LDA predicts that a neutral Cu_i center in ordered CdS0.2Te0.8 (space group No. 8) (supercell of 30 atoms) (remark: doubtful) has a net spin magnetisation per cell of 0.001 μ_B and a largest local magnetic moment (spin contribution) of 0.000 μ_B.
GGA-PBEsol predicts that a Sn_Ga center in GaAg4Au (space group No. 38) (sublattice concentration 1/6) has an energy of substitution of 0.19 eV.
GGA-PBEsol predicts that a neutral V_Pd center (next to 12 Pd) in Pd5Si (space group No. 63) (supercell of 36 atoms) has a D(E) averaged from about 0.4 eV below to about 0.4 eV above EF of 0.700 states/eV per atom.
r2SCAN+rVV10 predicts that a barium manganese fluoride(010) slab (space group No. 36) (film 7.5 angstroms in thickness) (remark: not the ground state) has a largest local magnetic moment (spin contribution) of 4.354 μ_B.
GGA-PBEsol predicts that a Cu2YLaO4(11-20) slab (space group No. 164) (film 9.2 angstroms in thickness) has a specific surface energy of 0.82 J m-2.
r²SCAN predicts that a Ni3PtCo3(0001) slab (space group No. 176) (film 8.2 angstroms in thickness) has a work function of 4.97 eV.
HSE06+D3(BJ) predicts that a 2D form of WTaS2Se2 (space group No. 8) (2-layer-thick film) has a theoretical electronic band gap of 0.00 eV.
HSE predicts that an AlIn2N3(100) slab (space group No. 119) (film 10.1 angstroms in thickness) has a specific surface energy of 1.66 J m-2.